Task: estimate the GGA-PBEsol result for Ta3Nb2Mo (Cmmm).
Answer: ΔEf -0.07 eV atom⁻¹

Q: What does r²SCAN give for Be2CdSe2Te (Cmc2_1)?
A: The ΔEf is -0.72 eV atom⁻¹.